## PuZnGa [Imma]
PET-OMat-S (machine-learned potential) results
bulk modulus B<sub>0</sub>: 68 GPa

## Ca<sub>2</sub>Ni [Pnma]
PET-OMat-S (machine-learned potential) results
bulk modulus B<sub>0</sub>: 25 GPa

## LaZrNbN<sub>3</sub> [P2<sub>1</sub>/m]
PET-OMAD-S (machine-learned potential) results
bulk modulus B<sub>0</sub>: 195 GPa

## Fe<sub>4</sub>Pd<sub>5</sub> [I4/mmm]
MACE-MPA-0 (machine-learned potential) results
bulk modulus B<sub>0</sub>: 162 GPa

## CuGa2PS2 [I-4m2]
PET-OMAD-S (machine-learned potential) results
bulk modulus B<sub>0</sub>: 81 GPa

## Ga<sub>4</sub>AlPSb<sub>4</sub> [R3m]
PET-OMAD-S (machine-learned potential) results
bulk modulus B<sub>0</sub>: 52 GPa

## MgHg<sub>2</sub>ZnS<sub>4</sub> [R3m]
SevenNet-l3i5 (machine-learned potential) results
bulk modulus B<sub>0</sub>: 52 GPa

## Hf<sub>4</sub>Ta<sub>3</sub>NbN<sub>4</sub> [I4mm]
MACE-MPA-0 (machine-learned potential) results
bulk modulus B<sub>0</sub>: 257 GPa